Simulation summary

Compound, Space group, Functional, Shear modulus of elasticity [GPa], E-modulus [GPa]
Mg2S2Cl3, P-1, r2SCAN, 6, 16
CrMoO6, P-1, r2SCAN+rVV10, 37, 89
CsCa2PdSbO6, C2/c, r2SCAN+rVV10, 33, 88
Nb6I13F, Aea2, r2SCAN+rVV10, 10, 25
YScZrPbB3N, P-6m2, PBEsol, 93, 226
GaAl2Se3, C2/c, r2SCAN+D4, 18, 44
MgBe2Te3, Cmc21, r2SCAN, 27, 69
HgAl2S4, Fd-3m, r2SCAN+rVV10, 35, 92
WB2, R-3m, r2SCAN, 257, 610
PdGaF7, C2/c, r2SCAN+rVV10, 21, 53
MgGa2GeN4, Pmn21, r2SCAN, 102, 257
Zn9C8H12Cl18, C2, r2SCAN, 7, 17